Computed values

1. luzonite Ga3AlAs4 (P-43m), interstitial Pd, an ordered alloy: DFT-r2SCAN Q_Bader(Pd), q = +1 -0.19 e, Q_Bader(Pd), q = 0 -0.42 e
2. a-In–Ga–Zn–O with cation ratio In:Ga:Zn = 3:1:2, O atom (bonded to 1 In, 1 Ga and 2 Zn; 3.71 Å from the defect) at interstitial H (charge -1; as a hydroxyl; nearest metals Ga at 2.4 Å, Ga at 2.5 Å, In at 2.6 Å, In at 2.7 Å and Zn at 3.2 Å): LAK on r2SCAN geometries (remark: such values missed their lab check; a learned potential made the glass; it may ionize in a larger cell; metals trap two of the electrons, and in HSE06 such forms are almost never as stable as charge +1) oxygen-17 quadrupolar coupling C_Q -1.97 MHz